crystal; symmetry; case; theory; work function [eV]
HfZr4C4; C2/m, no. 12; (001) facet; DFT (r2SCAN); 3.10
Rh2CoSn; I4/mmm, no. 139; (100) facet; DFT (r2SCAN); 4.57
Ta5NiRu6; Immm, no. 71; (123) facet, spin polarization neglected; DFT (r2SCAN); 4.71
Ti8O13; C2/m; (205) surface; DFT (r2SCAN); 3.24